Calculated properties

Within DD-PBE0 on HSE06 geometries, a Li–Ti defect pair (Li_Al–Ti_Al) in AlN (charge +1, spin 1, about C1 symmetry, nucleus: Al with 4 N at 1.87 to 1.89 Å, 4.61 Å from the atom with the most spin) (remark: the ground state is unsure) is found to have a ²⁷Al quadrupolar coupling constant of -3.82 MHz and a Voronoi spin population of the atom of -0.001 electrons.
Within PBEsol on HSE06 geometries, a Ga–Zn defect pair (Ga_Al–Zn_Al) in α-Al2O3 in R-3c (charge 0, spin 1/2, about C1 symmetry, nucleus: Al with 6 O at 1.85 to 1.96 Å, 1.92 Å from the atom with the most spin) (remark: HSE06, which gave the structure, may spread the hole too far) is found to have a ²⁷Al quadrupolar coupling constant of 2.45 MHz and a Voronoi spin population of the atom of -0.002 electrons.